[r2SCAN with independent particles and HSE06's gap, where absorption reaches 1 per μm] AgTi2(AsO4)3 in R-3c: optical absorption edge taken at α = 1 μm⁻¹ = 3.62 eV
[r2SCAN+rVV10 with independent particles and HSE06's gap, where absorption reaches 1 per μm] H2ORb2 in Cm, monoclinic, gap: HSE06, wavelength: 589, thickness: 500 (remark: by direct transitions alone, 0.02 eV above the indirect gap): optical absorption edge taken at α = 1 μm⁻¹ = 4.80 eV
[r2SCAN+rVV10 with independent particles and HSE06's gap, where absorption reaches 1 per μm] BMg2N3Zn in P6_3/mmc, hexagonal: optical absorption edge taken at α = 1 μm⁻¹ = 2.13 eV
[r2SCAN with independent particles and r2SCAN's gap, where absorption reaches 1 per μm] F6HfHg in I4/m, tetragonal, gap: own, wavelength: 589, thickness: 500 (remark: by direct transitions alone, 0.59 eV above the indirect gap): optical absorption edge taken at α = 1 μm⁻¹ = 4.98 eV
[r2SCAN+rVV10 with independent particles and HSE06's gap, where absorption reaches 1 per μm] BaS2 in C2/c, monoclinic (remark: by direct transitions alone, 0.22 eV above the indirect gap): optical absorption edge taken at α = 1 μm⁻¹ = 2.93 eV
[r2SCAN with independent particles and r2SCAN's gap, where absorption reaches 1 per μm] Cs2NiP2 in Cmcm (remark: by direct transitions alone, 0.43 eV above the indirect gap): optical absorption edge taken at α = 1 μm⁻¹ = 1.15 eV
[r2SCAN with independent particles and optB86b-vdW's gap, where absorption reaches 1 per μm] monoclinic AsGe (remark: by direct transitions alone, 0.49 eV above the indirect gap): optical absorption edge taken at α = 1 μm⁻¹ = 0.68 eV
[r2SCAN+rVV10 with independent particles and HSE06's gap, where absorption reaches 1 per μm] P4S6Se5W4 in P3, trigonal (remark: by direct transitions alone, 0.20 eV above the indirect gap): optical absorption edge taken at α = 1 μm⁻¹ = 2.21 eV
[r2SCAN with independent particles and HSE06's gap, where absorption reaches 1 per μm] γ-N4Si3, gap: HSE06, wavelength: 589, thickness: 500 (remark: 1.14 eV above the gap): optical absorption edge taken at α = 1 μm⁻¹ = 5.89 eV
[r2SCAN with independent particles and HSE06's gap, where absorption reaches 1 per μm] Ba3Ga2N4 in Pnna, orthorhombic, gap: HSE06, wavelength: 589, thickness: 500 (remark: by direct transitions alone, 0.28 eV above the indirect gap): optical absorption edge taken at α = 1 μm⁻¹ = 2.91 eV
[r2SCAN with independent particles and r2SCAN's gap, where absorption reaches 1 per μm] Cs2F7Sb in Fm-3m, cubic, gap: own, wavelength: 589, thickness: 500 (remark: by direct transitions alone, 0.06 eV above the indirect gap): optical absorption edge taken at α = 1 μm⁻¹ = 1.47 eV
[r2SCAN with independent particles and r2SCAN's gap, where absorption reaches 1 per μm] BaNb2Se6W in P-6, hexagonal, gap: own, wavelength: 589, thickness: 500: optical absorption edge taken at α = 1 μm⁻¹ = 1.25 eV
[r2SCAN with independent particles and HSE06's gap, where absorption reaches 1 per μm] CaAl2P2 in R-3m (remark: by direct transitions alone, 1.57 eV above the indirect gap): optical absorption edge taken at α = 1 μm⁻¹ = 2.38 eV
[r2SCAN+rVV10 with independent particles and r2SCAN+rVV10's gap, where absorption reaches 1 per μm] AuFRb2 in I4/mcm, tetragonal: optical absorption edge taken at α = 1 μm⁻¹ = 1.52 eV
[r2SCAN with independent particles and HSE06's gap, where absorption reaches 1 per μm] CdSnSCl2 in Cmcm, gap: HSE06, wavelength: 589, thickness: 500 (remark: by direct transitions alone, 0.15 eV above the indirect gap): optical absorption edge taken at α = 1 μm⁻¹ = 3.57 eV
[r2SCAN with independent particles and LDA's gap, where absorption reaches 1 per μm] Mg2S4Zr in Cmmm, orthorhombic, gap: own, wavelength: 589, thickness: 500 (remark: by direct transitions alone, 0.10 eV above the indirect gap): optical absorption edge taken at α = 1 μm⁻¹ = 1.15 eV
[r2SCAN with independent particles and HSE06's gap, where absorption reaches 1 per μm] Ra5Ba3Te8I8 in Cm, gap: HSE06, wavelength: 589, thickness: 500 (remark: by direct transitions alone, 0.05 eV above the indirect gap): optical absorption edge taken at α = 1 μm⁻¹ = 1.55 eV
[r2SCAN+rVV10 with independent particles and HSE06's gap, where absorption reaches 1 per μm] Br5GaSn2 in Pbcn, orthorhombic (remark: by direct transitions alone, 0.27 eV above the indirect gap): optical absorption edge taken at α = 1 μm⁻¹ = 3.20 eV
[r2SCAN+rVV10 with independent particles and HSE06's gap, where absorption reaches 1 per μm] Br4Cs2S in P4/mmm, tetragonal (remark: 0.93 eV above the gap): optical absorption edge taken at α = 1 μm⁻¹ = 3.73 eV
[r2SCAN with independent particles and G0W0's gap, where absorption reaches 1 per μm] cubic BaSnO3 in Pm-3m (remark: by direct transitions alone, 0.47 eV above the indirect gap): optical absorption edge taken at α = 1 μm⁻¹ = 3.44 eV
[r2SCAN+rVV10 with independent particles and r2SCAN+rVV10's gap, where absorption reaches 1 per μm] demicheleite-(Cl) (BiClS) (remark: by direct transitions alone, 0.41 eV above the indirect gap): optical absorption edge taken at α = 1 μm⁻¹ = 2.53 eV
[r2SCAN with independent particles and HSE06's gap, where absorption reaches 1 per μm] Ba3FN4Re in I4/mcm, tetragonal (remark: by direct transitions alone, 0.31 eV above the indirect gap): optical absorption edge taken at α = 1 μm⁻¹ = 3.09 eV
[r2SCAN with independent particles and HSE06's gap, where absorption reaches 1 per μm] Hg2Nb2O6Se in C2, monoclinic, gap: HSE06, wavelength: 589, thickness: 500 (remark: by direct transitions alone, 0.22 eV above the indirect gap): optical absorption edge taken at α = 1 μm⁻¹ = 3.27 eV
[r2SCAN+rVV10 with independent particles and HSE06's gap, where absorption reaches 1 per μm] CsIO3 in R3m, gap: HSE06, wavelength: 589, thickness: 500: optical absorption edge taken at α = 1 μm⁻¹ = 4.12 eV
[r2SCAN with independent particles and rev-vdW-DF2's gap, where absorption reaches 1 per μm] FeOCl-type INZr: optical absorption edge taken at α = 1 μm⁻¹ = 1.53 eV
[r2SCAN+rVV10 with independent particles and HSE06's gap, where absorption reaches 1 per μm] ScOBr in Pmmn (remark: by direct transitions alone, 0.30 eV above the indirect gap): optical absorption edge taken at α = 1 μm⁻¹ = 5.11 eV
[r2SCAN with independent particles and HSE06's gap, where absorption reaches 1 per μm] CaAs2O6 in P-31m (remark: by direct transitions alone, 0.31 eV above the indirect gap): optical absorption edge taken at α = 1 μm⁻¹ = 6.03 eV
[r2SCAN+rVV10 with independent particles and HSE06's gap, where absorption reaches 1 per μm] Ge3OsRu in Pbcn, orthorhombic, gap: HSE06, wavelength: 589, thickness: 500 (remark: 0.47 eV above the gap): optical absorption edge taken at α = 1 μm⁻¹ = 1.63 eV
[r2SCAN+rVV10 with independent particles and HSE06's gap, where absorption reaches 1 per μm] CaCdClP in P-3m1, trigonal: optical absorption edge taken at α = 1 μm⁻¹ = 2.64 eV
[r2SCAN+D4 with independent particles and r2SCAN+D4's gap, where absorption reaches 1 per μm] CI2Lu2 in P-3m1, trigonal (remark: by direct transitions alone, 0.65 eV above the indirect gap): optical absorption edge taken at α = 1 μm⁻¹ = 1.34 eV
[r2SCAN with independent particles and HSE06's gap, where absorption reaches 1 per μm] AsCsZn in Imma, orthorhombic, gap: HSE06, wavelength: 589, thickness: 500: optical absorption edge taken at α = 1 μm⁻¹ = 1.76 eV
[r2SCAN+rVV10 with independent particles and r2SCAN+rVV10's gap, where absorption reaches 1 per μm] InK2LiP2 in Ibam, orthorhombic (remark: by direct transitions alone, 0.18 eV above the indirect gap): optical absorption edge taken at α = 1 μm⁻¹ = 1.94 eV